Calculated properties

Task: estimate the DFT-r2SCAN result for antipolar orthorhombic (Pbca) ZrO2 with N on 1.56% of the anion sites and H on 1.56% of the anion sites (stress-free, Zr32O62NH cell) (remark: not checked against measurements).
Answer: total energy relative to the ferroelectric orthorhombic phase (Pca21) -9.1 meV per formula unit

Task: estimate the PW6B95-D3(BJ)//ωB97X-D3(BJ) result for the gas-phase protolysis Hf(CH3O)2Cl2 + CH3OH → Hf(CH3O)3Cl + HCl (remark: the same calculation in ωB97M-V missed its lab check on activation energies; the saddle lies below the separated products).
Answer: ΔH‡(298 K) relative to separated reactants on the singlet surface 12.2 kJ mol⁻¹

Task: estimate the HISS result for N on O's site in monoclinic ZrO2 [P21/c] (on the O site with 3 Zr neighbours at a mean 2.09 Å, net spin 1 μB at charge +4 and 0 μB at charge +3, in a metastable form at charge +4) (remark: it has rearranged away from the named sites; one charge is never the lowest (negative U); the spin is unsure; the host also self-traps holes; such values missed their lab check).
Answer: E_em for hole capture at q = +3 (vertical, if radiative) 0.50 eV and vertical valence-band-to-defect transition energy, initial charge +4 3.39 eV

Task: estimate the DFT-HSE06 result for a boron vacancy defect next to a silicon-on-boron substitution (Vac_{B}–Si_{B}) in c-BN (charge 0, spin 1, about Cs symmetry, nucleus: N with 3 B at 1.50 to 1.52 Å, 2.8 Å from the atom with the most spin, mean of 2 alike).
Answer: ¹⁴N A-tensor eigenvalue of smallest magnitude 11.0 MHz, ¹⁴N HFC principal value A_ii (second largest in magnitude) 11.4 MHz, principal ¹⁴N hyperfine coupling constant of largest magnitude 48.1 MHz and core polarisation term of the ¹⁴N isotropic HFCC -12.2 MHz

Q: What does B3LYP-D4/C-PCM with no outer waters give for SiO2(C6H5O3)(OH)²⁻ (aq) (tetrahedral, singlet, ligand bound by 1 phenolic O; ligand, in any protonation state: maltolate)?
A: The maximum harmonic vibrational wavenumber is 3814 cm⁻¹.

Task: estimate the transition-state theory with Eckart tunneling on PW6B95-D3(BJ)//ωB97X-D3(BJ) result for the gas-phase reaction Al(N(CH3)2)3 + Si2H6 → AlH(N(CH3)2)2 + CH3N(CH3)SiH2SiH3 (remark: not checked against measurements).
Answer: log10 of the bimolecular rate constant in cm³/(molecule·s) at 100 °C (high-pressure limit) -16.8, log10 of the bimolecular rate constant in cm³/(molecule·s) at 200 °C (high-pressure limit) -16.5, log10 of the bimolecular rate constant in cm³/(molecule·s) at 300 °C (high-pressure limit) -16.2 and log10 of the bimolecular rate constant in cm³/(molecule·s) at 400 °C (high-pressure limit) -16.0

Task: estimate the DFT-HSE06 result for B on Ga's site next to a vacancy of Ga in wurtzite GaN [P63mc] (net spin 2 μB at charge +1 and 3 μB at charge 0) (remark: the same atoms are lower as another defect; may be a broken-symmetry spin state; the spin is unsure; the carrier changes its orbital on the way; such barriers missed their lab check, and real ones can be far lower).
Answer: Marcus hole-capture barrier, q = 0 0.05 eV

Task: estimate the r2SCAN+rVV10 result for the band of the O-H stretch of OH bonded to Si and Y (one mode per cell) at the reacting site before the step Y-O-H* + HfCl4 → Y-O-HfCl3* + HCl (earlier: YCp3 binds at O-H and loses Cp as CpH, then H2O replaces the grafted group's Cp with OH, releasing CpH (twice)) on hydroxylated (101) face of α-cristobalite SiO2 with 4.9 OH nm⁻² present as single silanols (1.6 nm² cell) (remark: such values missed their lab check in r2SCAN+rVV10; one OH had gained or lost an atom beforehand, which the equation doesn't show; noisy force constants).
Answer: ν̃_harm 3832 cm⁻¹, anharmonic frequency (Morse estimate) 3647 cm⁻¹ and harmonic vibrational frequency upon H-to-D isotopic substitution 2791 cm⁻¹

Task: estimate the DFT-r2SCAN result for H_i defect in amorphous In-Ge oxide, cation ratio In:Ge = 5:1 (charge +1, as a hydroxyl whose O is bonded to In at 2.28 Å, In at 2.29 Å, In at 2.35 Å, with the next O 2.22 Å from H) (remark: a learned potential made the glass; this method's wavenumbers just missed their lab check).
Answer: O-H stretching vibration wavenumber without anharmonic correction 3630 cm⁻¹, length of the O–H bond 0.973 Å and net charge on H by Bader partitioning 0.59 e

Q: What does PBE0-D3(BJ)/SMD//B3LYP-D4 with no outer waters give for the aqueous conversion of [Ga(C6H15NO3)(H2O)5]³⁺ (octahedral, singlet, ligand bound by 1 alcohol O, protonated at alcohol O ×2 and amine N) to [Ga(C6H16NO3)(OH)(H2O)4]³⁺ (octahedral, singlet, ligand bound by 1 alcohol OH, protonated at alcohol O ×2, amine N and coordinated alcohol O) (balanced by liquid water; ligand, in any protonation state: triethanolamine) (remark: not checked against measurements)?
A: The standard ΔG at 25 °C is 12.6 kJ mol⁻¹.

Task: estimate the optB88-vdW on rev-vdW-DF2 geometries result for an ordered monolayer of the thiol C10H5F17S (R-SH → RS* + H*, R = 1H,1H,2H,2H-perfluorodecyl, H* on a surface anion) on uncoated rutile-phase SnO2(110) (1.86 molecules per nm², 2 per cell) (remark: this kind of calculation missed its lab check; sensitive to the slab's thickness; such changes were mostly too negative).
Answer: surface-dipole contribution to the work function change on coating (vacuum-level step, no band bending) -0.51 eV

Task: estimate the DFT-r2SCAN result for an In atom (bonded to 5 O; 2.65 Å from the defect) at an O vacancy holding two H (charge +2; as one H on metal and a hydroxyl; the missing O was bonded to 2 In and 2 Zn; nearest metals In at 2.1 Å, In at 2.1 Å, Zn at 2.2 Å, Zn at 2.5 Å and Ga at 3.4 Å) in amorphous InGaZnO4 (cooled at 3 K/ps) (remark: such values missed their lab check, which had only other elements; a learned potential made the glass).
Answer: indium-115 quadrupolar coupling C_Q -272 MHz and EFG asymmetry parameter η 0.62

Task: estimate the harmonic transition-state theory on r2SCAN+rVV10//rev-vdW-DF2 result for the reaction Cu(hfac)(cod)* → Cu(hfac)* + cod* on Al-terminated θ-CuAl2(001) precovered with 1.6 CH3CH(CH2)CH3 per nm² (1.83 nm² cell, cod: 1,5-cyclooctadiene, hfac: hexafluoroacetylacetonate) (remark: the same calculation in rev-vdW-DF2 missed its lab check on clean surfaces' barriers; the surface itself rearranges; an adsorbed state may be short-lived; it may split as it lands; the layer has a lower arrangement that the search missed; the saddle has no imaginary mode on a rigid slab; the layer rearranges into a lower form than its reference; may be too fast, as any rise to the separated fragments isn't counted; further bonds break past the saddle).
Answer: 200 °C forward rate constant, log10(k/s⁻¹) -1.6, 300 °C forward rate constant, log10(k/s⁻¹) 1.0 and 400 °C forward rate constant, log10(k/s⁻¹) 2.9

Task: estimate the r2SCAN+rVV10 result for free-standing Al2O3(-201) (θ parent phase, C2/m, thickness of 4 cation layers) (indexed on a 11.8 × 2.9 × 5.6 Å cell, bare) (remark: not checked against measurements).
Answer: surface stress along the 2.90 Å cell edge (tensile positive) -4.34 N/m, tension-positive surface stress at right angles to the cell's 2.90 Å side -1.96 N/m and magnitude of the surface shear stress along the 2.90 Å cell edge 0.00 N/m

Task: estimate the DFT-r2SCAN result for N on As's site next to a vacancy of As in zinc-blende GaAs [F-43m] (charge +1, C1 symmetry, atom: the defect's N, with 4 Ga as neighbours) (remark: the cell may be too small).
Answer: maximum eigenvalue of the atom's 3×3 on-site Hessian block (all other atoms frozen) 13.0 eV/Å², middle eigenvalue of the on-site force-constant matrix with all other atoms held fixed 9.25 eV/Å² and on-site force constant along the softest direction (all other atoms fixed) 8.10 eV/Å²

Task: estimate the collision-limit rate theory on r2SCAN-D4//ωB97X-D3(BJ) result for the protolytic elimination of HF from Nb(NH2)2F3 + NH3 to form Nb(NH2)3F2 in the gas phase (remark: the same calculation in ωB97M-V missed its lab check on rates; no saddle was found, and the real rate may be far lower; a second search found a slower path, over a saddle).
Answer: upper bound on log10 k_HPL at 100 °C (k in cm³/molecule/s) -22.7, upper bound on log10 k_HPL at 200 °C (k in cm³/molecule/s) -19.9, upper bound on log10 k_HPL at 300 °C (k in cm³/molecule/s) -18.0 and upper bound on log10 k_HPL at 400 °C (k in cm³/molecule/s) -16.7